Computed values

HSE06 configuration-coordinate curves (equal parabolas), with PBE+U band edges corrected to HSE06 run on Al2Ga34N36 containing mercury as an impurity finished: barrier to non-radiative hole capture = 0.702 eV